First-principles data

Q: What does DFT (PBEsol) give for CaAuGa (Pnma) (r2SCAN structure, axes b < a < c)?
A: The Sharvin conductance per unit area through the (001) plane is 0.426 ×10¹⁵ S/m², the Sharvin conductance per unit area through the (100) plane is 0.322 ×10¹⁵ S/m², the Sharvin conductance per unit area through the (010) plane is 0.437 ×10¹⁵ S/m², the Sharvin conductance per unit area through the (110) plane is 0.405 ×10¹⁵ S/m², the Sharvin conductance per unit area through the (101) plane is 0.398 ×10¹⁵ S/m² and the Sharvin conductance per unit area through the (011) plane is 0.453 ×10¹⁵ S/m².

Q: What does DFT (PBEsol) give for HfOsGe (P-62m) (r2SCAN-relaxed structure)?
A: The Sharvin conductance per unit area through the (0001) plane is 0.757 ×10¹⁵ S/m², the Sharvin conductance per unit area through the (10-10) plane is 0.235 ×10¹⁵ S/m², the Sharvin conductance per unit area through the (11-20) plane is 0.233 ×10¹⁵ S/m² and the Sharvin conductance per unit area through the (10-11) plane is 0.660 ×10¹⁵ S/m².

Task: estimate the HSE06 hybrid DFT result for Mg2Cu3Si (P63/mmc) (r2SCAN structure).
Answer: Sharvin conductance per unit area through the (0001) plane 0.635 ×10¹⁵ S/m², Sharvin conductance per unit area through the (10-10) plane 0.386 ×10¹⁵ S/m², Sharvin conductance per unit area through the (11-20) plane 0.399 ×10¹⁵ S/m² and Sharvin conductance per unit area through the (10-11) plane 0.474 ×10¹⁵ S/m²

Task: estimate the TASK result for CaPt₂Ge₂ (P4/nmm) (remark: not checked against measurements; the lattice has imaginary phonons at 295 K in one or more functionals).
Answer: Sharvin conductance per unit area through the (001) plane 0.170 ×10¹⁵ S/m², Sharvin conductance per unit area through the (100) plane 0.671 ×10¹⁵ S/m², Sharvin conductance per unit area through the (110) plane 0.671 ×10¹⁵ S/m², Sharvin conductance per unit area through the (101) plane 0.624 ×10¹⁵ S/m², Sharvin conductance per unit area through the (111) plane 0.645 ×10¹⁵ S/m² and orientation-averaged ballistic conductance per unit area 0.543 ×10¹⁵ S/m²